crystal; symmetry; case; theory; electron work function [eV]
RhPt; P4/nmm; (001) surface, 7.7 Å film; HSE; 5.51
Rh3Cr (111) surface; Pm-3m, #221; film thickness 6.5 Å; r²SCAN; 4.81